{"compound": "potassium copper selenide KCu3Se2", "space_group": "C2/m", "method": "HSE", "calculated widest gap near the Fermi level [eV]": 1.037, "calculated gap between filled and empty levels [eV]": 1.037}
{"compound": "CoAu2AgIn intermetallic", "space_group": "P3m1", "method": "GGA-PBEsol", "formation energy [eV/atom]": 0.1}
{"compound": "Cd7MgSe6Te2", "space_group": "C2", "system": "arsenic substituting for selenium (As(Se)) (site 2 of 3), 1 in 18", "method": "r²SCAN", "substitution energy [eV]": 2.4}
{"compound": "PdPtTe3Se", "system": "neutral tellurium vacancy (V(Te)) (site 1 of 3) in a sheet, 24-atom cell", "method": "HSE", "remark": "doubtful", "work function [eV]": 5.5}
{"compound": "InTi4GeN2", "space_group": "P-6m2", "system": "(11-20) surface plane, 6.0 Å film", "method": "r2SCAN+SOC", "work function [eV]": 3.6}
{"compound": "manganese cobalt oxide MnCoO4", "space_group": "Imma", "method": "DFT-LDA", "magnetic moment [μB/atom]": 0.6}
{"compound": "barium magnesium sulfide BaMg2S3", "space_group": "Immm", "system": "(010) surface plane, 5.2 Å film", "method": "HSE", "calculated smallest direct gap [eV]": 3.906}
{"compound": "Cd3SbBr3", "space_group": "Pm", "system": "mercury substituting for cadmium (Hg(Cd)) (site 1 of 3), 1 in 12", "method": "r²SCAN", "substitution energy [eV]": 0.6}
{"compound": "Mo4C3Si", "space_group": "Pmm2", "method": "DFT-LDA", "density of states within about 0.4 eV of the Fermi level [states/eV per atom]": 0.367}
{"compound": "Zr4PtIn3 intermetallic", "space_group": "P4/mmm", "method": "HSE", "volume [Å³/atom]": 21}
{"compound": "Co3Ni2Ag intermetallic", "space_group": "P-6m2", "system": "(11-20) surface plane, 6.4 Å film", "method": "r²SCAN", "work function [eV]": 4.3}
{"compound": "RhInBi", "space_group": "F-43m", "system": "(110) surface, 11.4 Å film", "method": "r²SCAN", "remark": "doubtful", "density of states within about 0.2 eV of the Fermi level [states/eV per atom]": 0.476}